DFT results

Crystal; Space group; Method; Near-Fermi-level density of states (DOS, window half-width ≈ 0.4 eV) [states/eV per atom]
Ba1 Ge2 Pd1 Rh1; I4̄m2; HSE12s; 0.518